{"formula": "2H-tungsten(IV) selenide", "sg": "No. 194", "xc": "HSE06", "electron Fermi-surface complexity factor calculated with the HSE06 hybrid functional": 5.8, "minimum eigenvalue of the electron effective mass tensor at the HSE06 level [mₑ]": 0.50, "effective mass m* of electrons along the axis of largest mass from the HSE06 hybrid functional [mₑ]": 0.50, "minimum vertical separation between the two lowest conduction bands near the CBM (HSE06) [eV]": 0.69, "assured HSE06 conduction-band complexity factor": 5.8, "assured electron DOS mass mde calculated with the HSE06 hybrid functional [mₑ]": 1.62}
{"formula": "InGeTe", "sg": "R-3m", "xc": "HSE06", "electron Fermi-surface complexity factor calculated with the HSE06 hybrid functional": 0.9, "minimum eigenvalue of the electron effective mass tensor at the HSE06 level [mₑ]": 0.05, "effective mass m* of electrons along the axis of largest mass from the HSE06 hybrid functional [mₑ]": 0.15, "minimum vertical separation between the two lowest conduction bands near the CBM (HSE06) [eV]": 1.59, "assured HSE06 conduction-band complexity factor": 0.9, "assured electron DOS mass mde calculated with the HSE06 hybrid functional [mₑ]": 0.06}
{"formula": "Ga₂MgGeN₄", "sg": "No. 121", "xc": "HSE06", "electron Fermi-surface complexity factor calculated with the HSE06 hybrid functional": 1, "minimum eigenvalue of the electron effective mass tensor at the HSE06 level [mₑ]": 0.23, "effective mass m* of electrons along the axis of largest mass from the HSE06 hybrid functional [mₑ]": 0.23, "minimum vertical separation between the two lowest conduction bands near the CBM (HSE06) [eV]": 0.96, "assured HSE06 conduction-band complexity factor": 1, "assured electron DOS mass mde calculated with the HSE06 hybrid functional [mₑ]": 0.22}
{"formula": "InYSe₂", "sg": "No. 166", "xc": "HSE06", "electron Fermi-surface complexity factor calculated with the HSE06 hybrid functional": 7.1, "minimum eigenvalue of the electron effective mass tensor at the HSE06 level [mₑ]": 0.64, "effective mass m* of electrons along the axis of largest mass from the HSE06 hybrid functional [mₑ]": 1.80, "minimum vertical separation between the two lowest conduction bands near the CBM (HSE06) [eV]": 0.01, "assured HSE06 conduction-band complexity factor": 7.1, "assured electron DOS mass mde calculated with the HSE06 hybrid functional [mₑ]": 3.00}
{"formula": "ZnTmAsO", "sg": "No. 129", "xc": "HSE06", "remark": "without spin-orbit coupling", "electron Fermi-surface complexity factor calculated with the HSE06 hybrid functional": 1.2, "minimum eigenvalue of the electron effective mass tensor at the HSE06 level [mₑ]": 0.26, "effective mass m* of electrons along the axis of largest mass from the HSE06 hybrid functional [mₑ]": 1.14, "minimum vertical separation between the two lowest conduction bands near the CBM (HSE06) [eV]": 0.06, "assured HSE06 conduction-band complexity factor": 1.2, "assured electron DOS mass mde calculated with the HSE06 hybrid functional [mₑ]": 0.34}
{"formula": "SnIn₂ZnSb₄", "sg": "No. 121", "xc": "HSE06", "electron Fermi-surface complexity factor calculated with the HSE06 hybrid functional": 0.6, "minimum eigenvalue of the electron effective mass tensor at the HSE06 level [mₑ]": 0.02, "effective mass m* of electrons along the axis of largest mass from the HSE06 hybrid functional [mₑ]": 0.02, "minimum vertical separation between the two lowest conduction bands near the CBM (HSE06) [eV]": 1.17, "assured HSE06 conduction-band complexity factor": 0.6, "assured electron DOS mass mde calculated with the HSE06 hybrid functional [mₑ]": 0.01}
{"formula": "InAsSe", "sg": "No. 62", "xc": "HSE06", "electron Fermi-surface complexity factor calculated with the HSE06 hybrid functional": 2.9, "minimum eigenvalue of the electron effective mass tensor at the HSE06 level [mₑ]": 0.12, "effective mass m* of electrons along the axis of largest mass from the HSE06 hybrid functional [mₑ]": 0.70, "minimum vertical separation between the two lowest conduction bands near the CBM (HSE06) [eV]": 0.00, "assured HSE06 conduction-band complexity factor": 2.9, "assured electron DOS mass mde calculated with the HSE06 hybrid functional [mₑ]": 0.40}
{"formula": "chalcopyrite silver indium ditelluride", "xc": "HSE06", "electron Fermi-surface complexity factor calculated with the HSE06 hybrid functional": 0.9, "minimum eigenvalue of the electron effective mass tensor at the HSE06 level [mₑ]": 0.08, "effective mass m* of electrons along the axis of largest mass from the HSE06 hybrid functional [mₑ]": 0.09, "minimum vertical separation between the two lowest conduction bands near the CBM (HSE06) [eV]": 1.64, "assured HSE06 conduction-band complexity factor": 0.9, "assured electron DOS mass mde calculated with the HSE06 hybrid functional [mₑ]": 0.08}
{"formula": "In₂CdGeP₄", "sg": "No. 121", "xc": "HSE06", "electron Fermi-surface complexity factor calculated with the HSE06 hybrid functional": 0.9, "minimum eigenvalue of the electron effective mass tensor at the HSE06 level [mₑ]": 0.11, "effective mass m* of electrons along the axis of largest mass from the HSE06 hybrid functional [mₑ]": 0.11, "minimum vertical separation between the two lowest conduction bands near the CBM (HSE06) [eV]": 0.56, "assured HSE06 conduction-band complexity factor": 0.9, "assured electron DOS mass mde calculated with the HSE06 hybrid functional [mₑ]": 0.10}
{"formula": "In₃AsSe₆", "sg": "No. 2", "xc": "HSE06", "electron Fermi-surface complexity factor calculated with the HSE06 hybrid functional": 1.8, "minimum eigenvalue of the electron effective mass tensor at the HSE06 level [mₑ]": 0.26, "effective mass m* of electrons along the axis of largest mass from the HSE06 hybrid functional [mₑ]": 0.39, "minimum vertical separation between the two lowest conduction bands near the CBM (HSE06) [eV]": 0.03, "assured HSE06 conduction-band complexity factor": 1.8, "assured electron DOS mass mde calculated with the HSE06 hybrid functional [mₑ]": 0.47}
{"formula": "VCu₃Se₂S₂", "sg": "No. 35", "xc": "HSE06", "electron Fermi-surface complexity factor calculated with the HSE06 hybrid functional": 2, "minimum eigenvalue of the electron effective mass tensor at the HSE06 level [mₑ]": 2.09, "effective mass m* of electrons along the axis of largest mass from the HSE06 hybrid functional [mₑ]": 2.34, "minimum vertical separation between the two lowest conduction bands near the CBM (HSE06) [eV]": 0.16, "assured HSE06 conduction-band complexity factor": 0.9, "assured electron DOS mass mde calculated with the HSE06 hybrid functional [mₑ]": 2.04}
{"formula": "InZnON", "sg": "No. 29", "xc": "HSE06", "electron Fermi-surface complexity factor calculated with the HSE06 hybrid functional": 0.9, "minimum eigenvalue of the electron effective mass tensor at the HSE06 level [mₑ]": 0.14, "effective mass m* of electrons along the axis of largest mass from the HSE06 hybrid functional [mₑ]": 0.16, "assured HSE06 conduction-band complexity factor": 0.9, "assured electron DOS mass mde calculated with the HSE06 hybrid functional [mₑ]": 0.14, "smallest HSE06 direct gap between the first and second conduction bands near the band edge (up to 5 eV) [eV]": 3.39}
{"formula": "InGeTe3", "sg": "P-31m", "xc": "HSE06", "electron Fermi-surface complexity factor calculated with the HSE06 hybrid functional": 1, "minimum eigenvalue of the electron effective mass tensor at the HSE06 level [mₑ]": 0.21, "effective mass m* of electrons along the axis of largest mass from the HSE06 hybrid functional [mₑ]": 0.39, "minimum vertical separation between the two lowest conduction bands near the CBM (HSE06) [eV]": 0.10, "assured HSE06 conduction-band complexity factor": 1, "assured electron DOS mass mde calculated with the HSE06 hybrid functional [mₑ]": 0.15}
{"formula": "P2Se5", "sg": "P21/c", "xc": "HSE06", "electron Fermi-surface complexity factor calculated with the HSE06 hybrid functional": 2.2, "minimum eigenvalue of the electron effective mass tensor at the HSE06 level [mₑ]": 0.95, "effective mass m* of electrons along the axis of largest mass from the HSE06 hybrid functional [mₑ]": 3.73, "minimum vertical separation between the two lowest conduction bands near the CBM (HSE06) [eV]": 0.00, "assured HSE06 conduction-band complexity factor": 2.2, "assured electron DOS mass mde calculated with the HSE06 hybrid functional [mₑ]": 3.01}
{"formula": "In₄CdI₆", "sg": "No. 128", "xc": "HSE06", "electron Fermi-surface complexity factor calculated with the HSE06 hybrid functional": 0.9, "minimum eigenvalue of the electron effective mass tensor at the HSE06 level [mₑ]": 0.28, "effective mass m* of electrons along the axis of largest mass from the HSE06 hybrid functional [mₑ]": 0.35, "minimum vertical separation between the two lowest conduction bands near the CBM (HSE06) [eV]": 0.38, "assured HSE06 conduction-band complexity factor": 0.9, "assured electron DOS mass mde calculated with the HSE06 hybrid functional [mₑ]": 0.31}
{"formula": "Ga₄ZnAs₄S", "sg": "No. 160", "xc": "HSE06", "electron Fermi-surface complexity factor calculated with the HSE06 hybrid functional": 0.9, "minimum eigenvalue of the electron effective mass tensor at the HSE06 level [mₑ]": 0.08, "effective mass m* of electrons along the axis of largest mass from the HSE06 hybrid functional [mₑ]": 0.09, "minimum vertical separation between the two lowest conduction bands near the CBM (HSE06) [eV]": 0.24, "assured HSE06 conduction-band complexity factor": 0.9, "assured electron DOS mass mde calculated with the HSE06 hybrid functional [mₑ]": 0.08}